K3Ta2BiO9 (No. 164)
functional: DFT-PBEsol
remark: without LO-TO splitting
top zone-centre optical mode: 870 cm^-1

La2GaTe (Cmcm)
functional: DFT-PBEsol
lowest ω_opt(Γ) (< 0 if imaginary): 34.18 cm^-1

In3GaSb4 (No. 115)
functional: HISS
calculated bandgap energy: 0.55 eV

SrSi2 (Pnma)
functional: DFT-PBEsol
effective mass of electrons: 0.34 m_0

CuPtAl2 (No. 47)
functional: DFT-HSE06
lowest ω_opt(Γ) (< 0 if imaginary): 96.03 cm^-1

Cd5Se4Te (No. 139)
functional: DFT-r2SCAN
density: 6.940 g/cc
mean nearest-neighbor separation: 2.810 angstrom
unit-cell edge length a: 4.081 angstrom
unit cell dimension c: 28.90 angstrom
mean distance between the cadmium site and the 6 closest atoms: 2.887 angstrom

Ta2V2WRu (P4mm)
functional: DFT-PBEsol
mean density of states in a window of roughly ±0.4 eV centred on E_F: 0.673 states/eV per atom
Γ-point frequency of the computational cell's topmost phonon branch: 307.4 cm^-1
mixing enthalpy with respect to P4/mmm Ta4WRu and P4/mmm V4WRu: 27.53 meV per atom

YGaOSe2 (No. 129)
functional: DFT-PBEsol
heat of formation: -1.80 eV per atom

TiHfB2 (Amm2)
functional: SevenNet-l3i5 (machine-learned potential)
lowest ω_opt(Γ) (< 0 if imaginary): 186.7 cm^-1

V2Mn (No. 139), (110) biaxial strain, ε_∥ = -1.5%, ε_⊥ = 0
functional: MS-B86bl
mean density of states in a window of roughly ±0.2 eV centred on E_F: 0.470 states/eV per atom
average Fermi velocity: 5.236 10⁵ m/s
energy relative to the unstrained structure: 9.700 meV per atom
average in-plane stress (tensile positive): -8.570 GPa

K2Na2MgZn3P4 (No. 42), under uniaxial strain of +3% in the [100] direction
functional: DFT-r2SCAN
remark: without LO-TO splitting
top zone-centre optical mode: 340 cm^-1

CdI2-type nickel(IV) oxide, [11-20]–[0001] shear strain: +1.5%
functional: HSE06+D3
calculated lowest direct band-gap energy E_dir: 2.831 eV
energy relative to the unstrained structure: 0.048 meV per atom
tangential stress: 0.003 GPa

NiZrF6 (No. 225)
functional: PBE0-1/3
magnetic moment per atom: 0.25 μ_B/atom

CrRu (No. 221)
functional: DFT-PBEsol
unit-cell edge length a: 2.943 angstrom
density: 9.969 g/cc
mean nearest-neighbor separation: 2.549 angstrom
average distance from Cr to its 8 nearest neighbors: 2.549 angstrom

Zn5S4Te (P3m1), -3% uniaxial strain along [1-100], other dimensions held
functional: Stillinger-Weber (force field)
remark: without LO-TO splitting
top zone-centre optical mode: 469 cm^-1

Ca2Rh2Mg (No. 71)
functional: PET-OMAD-S (machine-learned potential)
bulk modulus B_0: 67 GPa

HfTaPd10 (No. 12)
functional: DFT (LDA)
mean density of states in a window of roughly ±0.4 eV centred on E_F: 0.537 states/eV per atom

YAlO3 (yttrium monoaluminate) (No. 156), (0001) biaxial strain, ε_∥ = -3%, ε_⊥ = 0
functional: DFT-r2SCAN
mean nearest-neighbor separation: 1.934 angstrom
shortest Al–X distance (X in the first shell): 1.763 angstrom
distance from Al to its farthest first-shell neighbor: 1.867 angstrom

HfPtNiZn (No. 216), (111) biaxial strain, ε_∥ = +2%, ε_⊥ = 0
functional: PET-OMat-S (machine-learned potential)
remark: without LO-TO splitting
top zone-centre optical mode: 160 cm^-1

Sr2ZnO2ClBr (No. 107)
functional: DD-PBE0
calculated bandgap energy: 4.23 eV

Zr2PdAu3 (No. 99)
functional: DFT-r2SCAN
volume per atom: 18.3 Å³/atom

ScBiSb2Se2Te4 (No. 6)
functional: vdW-DF-C09
volume per atom: 29.8 Å³/atom

CuAuAgIn (No. 131)
functional: DFT-PBEsol
heat of formation: -0.06 eV per atom

Co4Mn3Fe (Im-3m)
functional: PBEsol+DMFT
largest long-lived d-shell local moment in the paramagnetic state: 3.284 μB
maximum short-time (τ = 0) d-shell moment: 3.503 μB